[TASK] extra oxygen atom in an interstitial position near the boundary between HfO2 (amorphous) and WS2 (monolayer), 3.7 Å from interface 2 in a-HfO2, bonded to 2 Hf for q = 0 and to 4 Hf for q = -2 (remark: one site in one model; shallow levels aren't counted; includes a wider rearrangement of the stack; the defect moves or rebonds away from this site; its depth differs with its charge): stable charge with the Fermi level at the VBM of monolayer WS2 = 0.00 e, stable charge with the Fermi level at the CBM of monolayer WS2 = -2 e